Simulation summary

Crystal & Space group & System & Method & Remark & Net spin on the atom (in its Voronoi cell) [electrons] \\
\hline
monoclinic HfO2 & P21/c & La on Hf's site next to Sc on Hf's site, charge -1, spin 1/2, about C1 symmetry, nucleus: Hf with 7 O at 2.01 to 2.32 Å, 2.07 Å from the atom with the most spin & DD-PBE0 on HSE06 geometries & this charge is never the stable one & -0.015 \\